DFT results

With ωB97X-D3(BJ), we obtain for gaseous TaCl4(NHtBu)⁺ (doublet, cation of: (tert-butylamido)tetrachlorotantalum) (remark: the ion is at best metastable) a maximum Cl-Ta-N angle of 131 °.

Calculations on gaseous TaCl4(NHMe)⁻ (doublet, anion of: tetrachloro(methylamido)tantalum) with ωB97X-D3(BJ) yield a maximum Cl-Ta-N angle of 114 °.